At the rVV10 level, tetragonal NbRh₃V₂ (P4/mmm) shows a density of electronic states g(E) within roughly 0.2 eV on either side of the Fermi level of 1.091 states/eV per atom.

According to r2SCAN, RuWCN (I41md) has an E_f of 0.3 eV/atom.

At the MS-B86bl level, cubic Ag₃LiS₄Ti (P-43m) shows an E_f of -0.6 eV/atom.

According to HSEsol+SOC, delafossite CoO₂Pd ((10-10) plane strained biaxially by +1.6%) has a density of electronic states g(E) within roughly 0.2 eV on either side of the Fermi level of 0.077 states/eV per atom, a ΔE vs. the undeformed cell of 9.041 meV/atom and a mean in-plane normal stress in the tension-positive convention of 8.960 GPa.

At the LDA (VWN) level, tetragonal AgFeNi (I4mm) shows a density of electronic states g(E) within roughly 0.2 eV on either side of the Fermi level of 0.988 states/eV per atom, a mean Fermi velocity ⟨v_F⟩ of 2.969 10⁵ m/s, a spin polarization near the Fermi level of -66.94 % and a maximum local spin moment of 2.597 μB.

At the PET-OMat-S (machine-learned potential) level, rhombohedral C₂Ti₂W (R3m) shows an E_f of -0.7 eV/atom.

At the HSEsol level, trigonal Fe₇Pd₂ (P-31m) (remark: doubtful: the cells may be in different spin or electronic states, so their differences needn't come from the stated change) shows an average volume per atom of 13 A^3/atom.

According to HSE12, tetragonal ordered Cd₀.₆Hg₀.₄Se (I-4m2) (uniaxial strain ∥ [100]: +2%) has a theoretical lowest direct band-gap energy E_dir of 0.955 eV, a ΔE vs. the undeformed cell of 1.698 meV/atom and a uniaxial tensile stress (negative in compression) of 0.943 GPa.

According to HSE12, V6WSi (Pm-3) has an average volume per atom of 13 A^3/atom.

At the HISS level, Cr3Si-type Mo₃Sn ((001) plane strained biaxially by -2%) shows an average volume per atom of 16 A^3/atom.

At the PBEsol level, ZnGa2STe2Se (P1) shows a bulk modulus B_0 of 40 GPa.

At the WC level, Ca6SnO8 (Fm-3m) shows an effective mass of electrons of 0.41 m₀.